Calculated properties

MgTa3B8 (P6/mmm), Ag replacing Mg (AgMg), 1/4 substitution by r²SCAN+SOC (remark: doubtful) -> substitution energy 2.7 eV
L12 VPd3, Mg replacing Pd (Mg_Pd), 1/24 substitution by r²SCAN (remark: doubtful) -> substitution energy -0.5 eV